Within HSE06+D3(BJ), monoclinic C$_6$H$_8$N$_2$S$_2$ (P2$_1$/c, #14) (4.5 GPa) is found to have a mean atomic volume of 8.6 Å3/atom.